compound & symmetry & system & functional & remark & result \\
\hline
double perovskite MoCrSr₂O₆ & Fm3̄m, No. 225 & - & LDA & - & DOS near E_F (about ±0.2 eV) 0.173 states/eV per atom; spin polarization ratio near the Fermi energy -95.50 %; highest spin magnetic moment among all atomic sites 2.184 μ_B \\
PbGeS₂Se₂ & - & isolated sheet & PBE & - & DOS near E_F (about ±0.2 eV) 0.264 states/eV per atom \\
tetragonal Ag₂Na₃ & P4/mmm, No. 123 & +1.5% shear strain between [100] and [001] & PBEsol & - & DOS near E_F (about ±0.2 eV) 0.283 states/eV per atom; E_strained − E_unstrained 0.208 meV/atom; stress in shear 0.173 GPa \\
SnSiGe2 & R3m & -1.6% uniaxial strain along [0001] & revTPSS & - & DOS near E_F (about ±0.2 eV) 0.046 states/eV per atom; E_strained − E_unstrained 2.408 meV/atom; uniaxial normal stress (compression negative) -1.947 GPa \\
PtCu5 & Cmmm & -1% uniaxial strain along [001] & rev-vdW-DF2 & - & DOS near E_F (about ±0.2 eV) 0.317 states/eV per atom \\
NiIrCu & I4mm & at 3 GPa & LDA & - & DOS near E_F (about ±0.2 eV) 1.321 states/eV per atom; average electron speed at the Fermi level 2.632 10⁵ m/s \\
KYNiO3 & Imm2 & on the lattice of KYPdO3 & BLYP & doubtful & DOS near E_F (about ±0.2 eV) 0.284 states/eV per atom \\
CoNiO3 & R-3 & -1.5% biaxial strain in the (0001) plane & LDA & - & DOS near E_F (about ±0.2 eV) 0.803 states/eV per atom; highest spin magnetic moment among all atomic sites 0.000 μ_B \\
orthorhombic Cd₂PbS₃ & Cmmm, No. 65 & on the lattice of BaCd2S3 & PBE & - & DOS near E_F (about ±0.2 eV) 0.084 states/eV per atom \\
orthorhombic Ga₂In₄YLu & Pmm2, No. 25 & +1% biaxial strain in the (001) plane & PBE & - & DOS near E_F (about ±0.2 eV) 0.407 states/eV per atom \\
Ta2PdS6 & - & sheet, +0.8% biaxial strain in its plane & LDA & - & DOS near E_F (about ±0.2 eV) 0.159 states/eV per atom; E_strained − E_unstrained 1.490 meV/atom; mean in-plane 2D stress (positive = tensile) 0.947 N/m \\
AuPdSn2 & P-3m1 & - & PBE & - & DOS near E_F (about ±0.2 eV) 0.368 states/eV per atom; average electron speed at the Fermi level 9.480 10⁵ m/s \\
rock salt TiN & Fm3̄m, No. 225 & +3.6% shear strain between [110] and [001] & revTPSS & - & DOS near E_F (about ±0.2 eV) 0.411 states/eV per atom; average electron speed at the Fermi level 7.167 10⁵ m/s; E_strained − E_unstrained 5.901 meV/atom; stress in shear 5.530 GPa \\
NiFeSe2 & P-4m2 & - & r2SCAN+rVV10 & not the ground state & DOS near E_F (about ±0.2 eV) 0.777 states/eV per atom; average electron speed at the Fermi level 2.912 10⁵ m/s; spin polarization ratio near the Fermi energy 21.05 %; highest spin magnetic moment among all atomic sites 3.187 μ_B \\
orthorhombic VTiO₄ & Cmmm, No. 65 & -3% uniaxial strain along [010] & RPBE & - & DOS near E_F (about ±0.2 eV) 0.601 states/eV per atom; spin polarization ratio near the Fermi energy 99.98 %; highest spin magnetic moment among all atomic sites 0.963 μ_B \\
TiMo3Al2C2 & P3m1 & +2% uniaxial strain along [0001], other dimensions held & PBEsol & doubtful: the k-mesh, or the interpolation on it, may be too coarse & DOS near E_F (about ±0.2 eV) 0.400 states/eV per atom \\
orthorhombic Pt₂YKP₂ & Pmm2, No. 25 & - & r²SCAN & - & DOS near E_F (about ±0.2 eV) 0.357 states/eV per atom \\
monoclinic Sn₂Ag₃In₂ & C2/m, No. 12 & - & LDA & - & DOS near E_F (about ±0.2 eV) 0.306 states/eV per atom \\
orthorhombic WNbGe₂Si₂ & Amm2, No. 38 & on the lattice of VWGe2Si2 & PBEsol & - & DOS near E_F (about ±0.2 eV) 0.252 states/eV per atom \\
monoclinic Co₂IrTiSi₄ & Pm, No. 6 & - & PBEsol & - & DOS near E_F (about ±0.2 eV) 0.706 states/eV per atom \\
orthorhombic NbTiGe₂ & Cmmm, No. 65 & - & PBE+SOC & - & DOS near E_F (about ±0.2 eV) 0.546 states/eV per atom; average electron speed at the Fermi level 4.070 10⁵ m/s \\
cubic RhFe₃N & Pm3̄m, No. 221 & - & r²SCAN & - & DOS near E_F (about ±0.2 eV) 0.654 states/eV per atom; spin polarization ratio near the Fermi energy -77.99 %; highest spin magnetic moment among all atomic sites 2.916 μ_B \\
FeCoSi4 & R-3m & +2.4% uniaxial strain along [1-100] & SCAN & - & DOS near E_F (about ±0.2 eV) 0.569 states/eV per atom \\
tetragonal Al₄Rh & I4/m, No. 87 & on the lattice of CoAl4 & r²SCAN & - & DOS near E_F (about ±0.2 eV) 0.287 states/eV per atom \\